Simulation summary

Calculations on monoclinic ordered AlSiTe0.5S0.5 (space group P2/m) with rVV10 yield an average volume per atom of 24.9 Å3/atom.
With DFT-r2SCAN, we obtain for orthorhombic InScTi (space group Cmcm) a unit-cell edge length a of 4.928 Å, a lattice constant b of 8.535 Å, a unit-cell parameter c of 5.976 Å, a density of 5.487 g/cm^3, a mean nearest-neighbour (NN) spacing of 2.893 Å and an average nearest-neighbor distance around Ti (CN = 14) of 3.181 Å.
Calculations on MgSc3Pd2 (space group P4/mmm) with HISS yield a computed electronic band gap of 0.00 eV.
With rVV10, we obtain for SrBi2O4 (space group R-3m) a formation energy per atom of -1.85 eV atom⁻¹.
Calculations on RbCsCd2As2 (space group P-3m1) with DFT-HSE06 yield an average volume per atom of 34.2 Å3/atom.
With DFT-PBEsol, we obtain for monoclinic Al3AsBP3 (space group Pm) (remark: doubtful) an electron effective mass of 0.31 m0.
Calculations on defect chalcopyrite Ga2MnSe4 (-3.6% (001) biaxial strain) with DFT (LDA) yield a softest optical mode frequency at q = 0 (negative if unstable) of 70.92 cm-1.
Calculations on ε-NTa (space group P-62m) with optB86b-vdW yield a formation energy per atom of -1.37 eV atom⁻¹. Measurements on NTa (phase not stated) find a formation enthalpy of -59 kcal/mol, or -1.28 eV/atom (298 K).